PBEsol predicts that NbWC [P3m1] (-0.5% uniaxial strain along [11-20]) has a lattice constant a of 3.077 Å, a lattice constant c of 4.762 Å, a density of 12.32 g/cm³, a mean distance to the nearest neighbour of 2.130 Å, a shortest distance from Nb to its first shell of neighbours of 2.164 Å and a longest distance from Nb to its first shell of neighbours of 2.169 Å. LDA predicts that Ti6InPb [P-6m2] (-3% biaxial strain in the (11-20) plane) has a lattice constant a of 5.750 Å, a lattice constant c of 4.552 Å, a density of 7.451 g/cm³, a mean distance to the nearest neighbour of 2.695 Å, a shortest distance from In to its first shell of neighbours of 2.824 Å and a longest distance from In to its first shell of neighbours of 3.103 Å.